Simulation summary

| compound | symmetry | system | theory | remark | highest phonon wavenumber at q = 0 (without LO–TO splitting) [cm^-1] |
|---|---|---|---|---|---|
| ZnSc2S2Se2 | #35 | keeping the ZnAl2S2Se2 lattice | SevenNet-0+D3(BJ) (machine-learned potential) | without LO-TO splitting | 364 |